Computed values

At the r²SCAN+rVV10 shifted to the HSE06 gap level, C6PF15 (R-3, no. 148) shows a refractive index at long wavelengths of 1.49, an electronic permittivity of 2.22, a refractive index at 589 nm of 1.50, a birefringence at long wavelengths of 0.033, a birefringence at 589 nm of 0.037 and a Abbe number of 63.

According to r²SCAN+U, RbHgPuCl6 (P-31c, no. 163) has a site moments (Pu) of 4.72 μB.

At the r2SCAN level, Co3SnB (Pm-3m, no. 221) shows a permittivity at 633 nm (ε1) of 0.75 and a permittivity at 633 nm (ε2) of 17.

According to r2SCAN, AcCuSn (P63/mmc, no. 194) has an energy of formation of -0.63 eV/atom.